Simulation summary

Task: estimate the DD-RSH-CAM result for the Mn interstitial (Mn_i) in hawleyite (CdS) (remark: this charge state isn't settled).
Answer: nearest-neighbour Mn–S distance, charge state +2 2.46 Å

Task: estimate the r2SCAN+rVV10 result for the Mn interstitial (Mn_i) in 3R-MoS2 [R3m].
Answer: nearest-neighbour Mn–S distance, charge state +2 2.41 Å, nearest-neighbour Mn–S distance, charge state +1 2.37 Å and nearest-neighbour Mn–S distance, charge state -1 2.19 Å